{"compound": "ordered WS₁.₂₅Se₀.₇₅", "space_group": "Cm, monoclinic", "system": "ordered, space group Cm, 55% unlike pairs", "method": "PET-OMat-S+D3(BJ) (machine-learned potential)", "total energy with respect to the Cm configuration with 45% unlike-atom pairs [meV atom⁻¹]": -2.084}